DD-r2SCANH with spin-orbit coupling run on cesium barium bromide CsBaBr3 (Cmcm) finished: smallest vertical gap relative to the band gap Eg, both from DD-r2SCANH = 0.02 eV
HSEsol run on Na2Be2AsP (Pmma) finished: theoretical electronic band gap = 1.90 eV
PBE run on YMn4Fe4Ga4 (I4/mmm) finished: density = 7.39 g/cc, signed distance to the hull of all other phases (positive above) = 119 meV/atom, cohesive energy Ec = 3.96 eV atom⁻¹, Fermi-level density of states = 0.85 per eV per atom
r2SCAN run on NaIO4 (Pnc2) finished: E_form = -0.67 eV atom⁻¹ [experimental value: NaIO4 (I41/a): formation enthalpy -429.3 kJ/mol (298.15 K)]
r2SCAN run on CaCuO(BO3) (Pmma) finished: theoretical electronic band gap = 0.00 eV
r2SCAN+U run on radium titanium molybdenum oxide Ra2TiMoO6 (I4/mmm) finished: E_form = -2.90 eV atom⁻¹
r2SCAN run on Co2PdPt4Cu (P4mm) finished: E_form = -0.13 eV atom⁻¹
r2SCAN run on cesium rubidium tantalum oxide CsRbTa2O6 (C2/m) finished: density = 6.54 g/cc, signed distance to the hull of all other phases (positive above) = -7 meV/atom, cohesive energy Ec = 6.29 eV atom⁻¹